Simulation summary

Task: estimate the r2SCAN+rVV10 result for cubic Ba4P6N12S [I-43m].
Answer: G 78 GPa and modulus of elasticity in tension 201 GPa

Q: What does HSE06 give for triclinic PaBi3Sr4O12 [P-1]?
A: The calculated band gap is 1.10 eV.